Simulation summary

r2SCAN+U run on BaFe(PO4)(OH) in P212121 finished: phosphorus 3p occupation number per atom = 1.1, occupied P 3p band center relative to the valence band maximum = -6.41 eV, oxygen 2p occupation number per atom = 5.2, occupied O 2p band center relative to the valence band maximum = -4.12 eV